Simulation summary

DFT (PBEsol) predicts that Ag2PbS3 (#36) has a V/N of 25 Å3/atom.
optB88-vdW gives CdO (Fm-3m) (-4.5% uniaxial strain along [001]) an average DOS within approximately ±0.2 eV of the Fermi level of 0.148 states/eV per atom, a strain energy of 13.67 meV per atom and a uniaxial stress σ (positive in tension) of -7.488 GPa.
PET-OMat-S (machine-learned potential) gives Ta2CoAl4 (#8) a formation energy of -0.2 eV per atom.
EAM (force field) predicts that Ti4Cu3 (#139) has a V/N of 15 Å3/atom.
MVS predicts that CsIrS2 (#160) has a hole effective mass mh* harmonically averaged over directions of 1.085 m_0.
DFT (PBEsol) predicts that Li2HgSiSe3Te (#8) has a V/N of 25 Å3/atom.
PET-OMat-S (machine-learned potential) predicts that Co2WSi3 (#115) (+0.8% biaxial strain in the (001) plane) has a strain energy of 1.586 meV per atom and an average in-plane stress (tensile positive) of 2.327 GPa.
DFT (r2SCAN) predicts that Mn5FeC2 (Pmn21) has a V/N of 9 Å3/atom.
PET-OMAD-S (machine-learned potential) predicts that BeCd3Te3S (#160) has a bulk modulus of 48 GPa.
hybrid DFT (HSE06) gives chalcopyrite AgInSe2 a formation energy of -0.6 eV per atom. When it is measured, the formation enthalpy is -241.8 kJ/mol.
v2-sregTM gives Ti2Co2Cu2PbAl (P-4m2) an average DOS within approximately ±0.2 eV of the Fermi level of 0.607 states/eV per atom.
rSCAN gives NbNi2Si (#225) a formation energy of -0.4 eV per atom.
DFT (r2SCAN) predicts that FeSbO4 (#109) (+2.4% biaxial strain in the (001) plane, other dimensions held) has a net magnetic moment μ of 0.0 μB/atom.
WC predicts that FeNiAl2 (#123) has an average DOS within approximately ±0.2 eV of the Fermi level of 0.552 states/eV per atom and a mean Fermi speed of 3.213 10⁵ m/s.
DFT (PBEsol) predicts that alpha-TeO2 (+3% biaxial strain in the (001) plane) (remark: doubtful: two programs disagree under PBEsol) has an optical constant n at 193 nm of 1.976 and a k (193 nm) of 1.588. Measurements on unstrained TeO2 (P41212) find a refractive index of 2.35.
r2SCAN+D3(BJ) predicts that PdO2F5 (#1) (at 0.5 GPa) has a V/N of 12 Å3/atom.